{"compound": "amorphous In-Zn-O with In:Zn = 5:1", "system": "O atom (bonded to 3 In at 2.11 to 2.14 Å), non-defective cell, melt-quench realization 6", "method": "r2SCAN meta-GGA", "remark": "such values missed their lab check; a learned potential made the glass", "¹⁷O QCC (C_Q) [MHz]": 4.75, "quadrupolar asymmetry parameter ηQ": 0.20}
{"compound": "amorphous Ga-Zn-O with Ga:Zn = 1:2", "system": "O atom (bonded to 2 Ga and 1 Zn; 3.29 Å from the defect) at interstitial H (charge -1; as H on metal; nearest metals Zn at 1.6 Å, Zn at 2.0 Å, Zn at 2.7 Å, Zn at 2.9 Å and Zn at 3.0 Å)", "method": "r2SCAN meta-GGA", "remark": "such values missed their lab check; a learned potential made the glass; usually not the lowest form at this charge; includes a lasting rearrangement of the glass", "¹⁷O QCC (C_Q) [MHz]": 3.97, "quadrupolar asymmetry parameter ηQ": 0.53}
{"compound": "amorphous In-Ga-Zn-O (In:Ga:Zn = 4:1:1)", "system": "O atom (bonded to 2 Ga and 1 Zn; to 2 Ga and 2 Zn without the defect; 2.63 Å from the defect) at an O vacancy (charge +2; the missing O was bonded to 2 In and 1 Ga; nearest metals In at 2.0 Å, Ga at 2.1 Å, In at 2.7 Å, Zn at 3.1 Å and Ga at 3.1 Å)", "method": "LAK on r2SCAN geometries", "remark": "such values missed their lab check; a learned potential made the glass", "¹⁷O QCC (C_Q) [MHz]": -4.72}
{"compound": "In2O3 in the amorphous state", "system": "O atom (bonded to 4 In; 2.58 Å from the defect) at interstitial H (charge -1; as a hydroxyl; nearest metals In at 2.5 Å, In at 2.7 Å, In at 2.9 Å, In at 2.9 Å and In at 3.1 Å)", "method": "r2SCAN meta-GGA", "remark": "such values missed their lab check; a learned potential made the glass; the structure isn't a minimum in HSE06; it may ionize in a larger cell; metals trap two of the electrons, and in HSE06 such forms are almost never as stable as charge +1", "¹⁷O QCC (C_Q) [MHz]": 4.02, "quadrupolar asymmetry parameter ηQ": 0.67}